DFT-PBEsol gives Hf2ZrTiO8 (space group #21) (+3.6% biaxial (001) strain at constant perpendicular cell length) (remark: doubtful) an effective mass of electrons of 1.02 m0.